Computed values

Q: What does LDA give for Cu3BiSe4 [C2/m] (remark: doubtful: it includes the strain energy of another functional's geometry)?
A: The formation energy is 0.0 eV per atom.

Q: What does MACE-MPA-0 (machine-learned potential) give for Al6O [R-3m]?
A: The cell volume per atom is 22 Å^3/atom.

Q: What does r2SCAN give for Zn5Pb2S5Se2 [R3m] (at the lattice parameters of Cd2Zn5S5Se2)?
A: The average electron effective mass is 0.61 m_e.

Task: estimate the PBEsol result for NiCrSi [Pnma] (90° spin-spiral state).
Answer: total magnetic moment per atom 0.0 Bohr magnetons per atom

Q: What does LDA give for TiSi2O6 [C2] (shear strain of +5.4% between the [001] and [010] directions) (remark: doubtful)?
A: The average electron effective mass is 6.16 m_e.

Q: What does LDA give for C18H12Br4 [P-1] (at a pressure of 6 GPa)?
A: The computed Eg^dir is 1.026 eV.

Task: estimate the r2SCAN+rVV10 result for SnNb3S5Se3 [P3m1] (at a pressure of 1 GPa).
Answer: dilatation ΔV/V -2.536 %

Q: What does MS1 give for C2H7N3O2 [P-1] (at 4 GPa)?
A: The reciprocal of the direction-averaged inverse hole effective mass is 2.768 m_e.

Task: estimate the HSE06 result for NbCo3B2 [P6/mmm].
Answer: lowest zone-centre optic mode frequency (negative when imaginary) 119.7 cm^-1

Q: What does r2SCAN give for PdCoSrO6 [P-31m] (uniaxial [0001] strain of -2%)?
A: The maximum spin magnetic moment on a single atom is 1.155 Bohr magnetons and the stress along the uniaxial loading direction (positive for tension) is -1.639 GPa.

Q: What does PBEsol give for FeHf3 [Cmcm] (under biaxial strain of +2% in the (001) plane)?
A: The DOS near EF (about ±0.2 eV) is 1.150 states/eV per atom, the elastic strain energy is 7.668 meV atom⁻¹ and the mean biaxial stress (tension positive) is 3.034 GPa.

Q: What does PET-OMat-S (machine-learned potential) give for MoHfCN [P3m1] (remark: without LO-TO splitting)?
A: The highest phonon wavenumber at q = 0 (without LO–TO splitting) is 715 cm^-1.